DFT results

Formula	Space group	System	Functional	Remark	γ_surf [J m⁻²]	observed
MgAl	R-3m	(10-10)-oriented surface, thickness t = 8.8 Å	PET-OMat-S (machine-learned potential)	-	0.69	-
TiTaSi4	Amm2	(010)-oriented surface, thickness t = 3.5 Å	DFT (PBEsol)	-	2.25	-
AuIn4	Ccce	(001)-oriented surface, thickness t = 12.8 Å	RPBE	doubtful: it includes the strain energy of another functional's geometry	0.39	-
ordered In0.5Ga0.5P	P3m1	(11-20)-oriented surface, thickness t = 10.0 Å	PET-MAD-S 1.6 (machine-learned potential)	-	0.65	-
anatase (TiO2)	-	(110)-oriented surface, thickness t = 4.0 Å	MACE-MPA-0 (machine-learned potential)	-	1.31	TiO2 (anatase, I41/amd): mean surface energy 0.74 J/m² (anhydrous surface)
NiCu3	Pmmm	(110)-oriented surface, thickness t = 8.2 Å	EAM (force field)	-	2.19	-
Nb2VSi6	C222	(001) surface, 6.5 Å film	DFT (PBEsol)	-	2.42	-
LaCuAl3	I4mm	(100)-oriented surface, thickness t = 6.5 Å	PBE+D3(BJ)	doubtful: it includes the strain energy of another functional's geometry	1.62	-
monoclinic HfO2	-	(001)-oriented surface, thickness t = 13.2 Å	DFT (PBE)	-	1.38	-
TiTaCo2Si2	Pmn21	(100)-oriented surface, thickness t = 3.6 Å	DFT (PBEsol)	-	2.63	-
CdSbS2Cl	Pnma	(001)-oriented surface, thickness t = 12.8 Å	MS2	doubtful: it includes the strain energy of another functional's geometry	0.28	-
VW	Cmmm	(100)-oriented surface, thickness t = 10.8 Å	DFT (PBE)	-	3.47	-
ReFe3	P63/mmc	(10-10)-oriented surface, thickness t = 8.7 Å	DFT (LDA)	doubtful: it includes the strain energy of another functional's geometry	4.23	-
rock-salt NbC	-	(001)-oriented surface, thickness t = 17.9 Å	MEAM (force field)	-	2.46	NbC (Fm-3m): mean surface energy 2.35 J/m²
fluorite-type CoSi2	-	(110)-oriented surface, thickness t = 5.6 Å	DFT (PBE)	doubtful: it includes the strain energy of another functional's geometry	1.75	-
NaCl-type LuBi	-	(001)-oriented surface, thickness t = 6.2 Å	DFT (PBEsol)	doubtful: it includes the strain energy of another functional's geometry	0.57	-
Ti2MoAl	Fm-3m	(110) surface, 11.1 Å film	DFT (LDA)	-	2.43	-
AlNbO4	Pbcn	(010)-oriented surface, thickness t = 16.9 Å	revPBE	doubtful: it includes the strain energy of another functional's geometry	1.01	-
SnPbGe2	P3m1	(11-20) surface, 6.7 Å film	PET-OMAD-S (machine-learned potential)	-	0.61	-
HfVO4	P21/c	(001)-oriented surface, thickness t = 15.3 Å	PET-OMat-S (machine-learned potential)	-	1.12	-
CdZnTe2	P3m1	(11-20) surface, 6.6 Å film	PET-OMAD-S (machine-learned potential)	-	0.24	-
ZrRuP	Pnma	(010) surface, 5.8 Å film	DFT (r2SCAN)	doubtful: it includes the strain energy of another functional's geometry	2.38	-
Co2NiSi6	Immm	(100)-oriented surface, thickness t = 7.6 Å	DFT (PBE)	-	1.58	-
strontianite (SrCO3)	Pnma	(001)-oriented surface, thickness t = 16.8 Å	PBEsol+D3(BJ)	doubtful: it includes the strain energy of another functional's geometry	0.99	-
FeAs4	C2/c	(001)-oriented surface, thickness t = 20.7 Å	DFT (PBEsol)	doubtful	0.71	-
Mg2ZnO3	C2/m	(100)-oriented surface, thickness t = 6.4 Å	MACE-MPA-0 (machine-learned potential)	-	0.76	-
Li4AuCuSb2	R3m	(11-20)-oriented surface, thickness t = 11.3 Å	optB88-vdW	doubtful: it includes the strain energy of another functional's geometry	0.57	-
MoNi	P4/mmm	(101)-oriented surface, thickness t = 8.6 Å	DFT (PBE)	doubtful: it includes the strain energy of another functional's geometry	2.25	-
HfMoSi	Pnma	(010)-oriented surface, thickness t = 6.9 Å	PET-OMat-S (machine-learned potential)	-	2.56	-
BiSbSeTe2	Cm	(010) surface, 4.3 Å film	DFT (PBEsol)	-	0.28	-
ordered Ta0.5Nb0.5C	P-6m2	(11-20)-oriented surface, thickness t = 9.1 Å	RPBE	doubtful: it includes the strain energy of another functional's geometry	2.43	-
ordered Cs0.5K0.5Br	R-3m	(11-20)-oriented surface, thickness t = 9.9 Å	PET-OMat-S (machine-learned potential)	-	0.16	-